1. initially bare Cu(111), then modified (added Cl: 6.1 per nm²), recoil ejection of CuCl from the surface, kick along the outward normal to the group CuCl as a whole with ligands that it shared with its neighbours, which has 9 Cu-Cu and 2 Cl-Cu bonds to the surface and whose Cu lies 1.86 Å below the highest atom, 0.66 nm² cell at 0 K: r²SCAN mean length of its Cu-Cu bonds to the surface (before the kick) 2.51 Å, mean length of its Cl-Cu bonds to the surface (before the kick) 2.37 Å, Cu-Cl bond length within the group (before the kick) 2.37 Å, total Bader charge of the group (before the kick) -0.36 e, Bader charge of the kicked Cu (before the kick) 0.15 e, mean Bader charge of the Cu bonded to it (before the kick) 0.11 e